Calculated properties

At the PBE+D3(BJ) level, a two-dimensional crystal of orthorhombic Ta2Se5 (space group No. 59) (2 layers thick) shows a hole mass (harmonic mean over directions) of 0.482 m_e. At the PBE level, monoclinic GeSnSi4N8 (space group No. 6) (remark: doubtful) shows a hole mass (harmonic mean over directions) of 1.418 m_e. At the PBE+D3(BJ) level, monoclinic W3S5Te (space group No. 8) shows a hole mass (harmonic mean over directions) of 0.775 m_e. At the PBE level, tetragonal Na2InAgH4O4 (space group No. 121) shows a hole mass (harmonic mean over directions) of 0.255 m_e. At the PBE+D3(BJ) level, monoclinic W5S6Se4 (space group No. 8) shows a hole mass (harmonic mean over directions) of 0.719 m_e. At the PBE level, monoclinic Ge3Sn2SiN8 (space group No. 6) (remark: doubtful) shows a hole mass (harmonic mean over directions) of 5.765 m_e. According to WC, rhombohedral Bi3GaO6 (space group No. 146) has a hole mass (harmonic mean over directions) of 1.449 m_e. At the PBE level, rhombohedral MgZnSiGeO6 (space group No. 146) shows a hole mass (harmonic mean over directions) of 2.663 m_e, a shear modulus (Hill average) of 78.69 GPa, a Young's modulus (Hill average) of 203.8 GPa, an elastic constant C11 of 359.3 GPa, an elastic constant C12 of 135.5 GPa and an elastic constant C13 of 66.83 GPa.